Simulation summary

[vdW-DF-cx] ScNbRh4 (F-43m) (remark: without LO-TO splitting): highest zone-center phonon frequency = 337 cm-1
[PET-OMat-S (machine-learned potential)] Ga3BP3As (Amm2) (remark: without LO-TO splitting): highest zone-center phonon frequency = 604 cm-1
[GGA-PBEsol] W2MoGeC4 (P3m1), +0.5% (11-20) biaxial strain (remark: without LO-TO splitting): highest zone-center phonon frequency = 727 cm-1
[r²SCAN] K2CdSnS4 (C2) (remark: without LO-TO splitting): highest zone-center phonon frequency = 351 cm-1